First-principles data

GaF3(01-12) surface with one added formula unit of GaF3, reaction Ga* + 3 F* + 3 Si(CH3)3(OCH3)(g) → Ga(OCH3)3(g) + 3 SiF(CH3)3(g) at the added Ga atom (originally bonded to 6 F), 2.01 nm^2 surface supercell by r²SCAN+rVV10 (remark: this method missed its lab check on which materials etch) => overall reaction energy, normalised to the number of atoms removed 2.17 eV
LaCl3(10-10), reaction La* + 3 Cl* + 2 NMe3(g) → La vacancy + LaCl3(NMe3)2(g) at a top La atom (originally bonded to 8 Cl), 1.96 nm² cell by ωB97M-V//r²SCAN+rVV10 (remark: not checked against measurements) => overall reaction energy, normalised to the number of atoms removed 2.66 eV
fluorinated monoclinic ZrO2(-111) surface at a F coverage of 18.0 nm⁻², reaction Zr* + 4 F* + H(Me2amd)(g) → Zr vacancy + ZrF3(Me2amd)(g) + HF(g) (Me2amd = N,N'-dimethylacetamidinate) at a top Zr atom (originally bonded to 6 F; already out on the surface, 6.4 Å from its lattice site), after surface restructuring, in a cell of 1.33 nm² by rev-vdW-DF2//r²SCAN+rVV10 (remark: r2SCAN+rVV10 missed its lab check on which materials etch; the surface has many rebuilt forms, and lower ones may exist; the surface is metastable, as it has a lower form) => overall reaction energy, normalised to the number of atoms removed 2.35 eV
ZrF4 bulk (space group C2/c), etch reaction ZrF4(s) + iPrOH(g) → ZrF3(OiPr)(g) + HF(g) by RPBE//r²SCAN+rVV10 (remark: only r2SCAN+rVV10 has a lab check's verdict) => overall reaction energy, normalised to the number of atoms removed 0.79 eV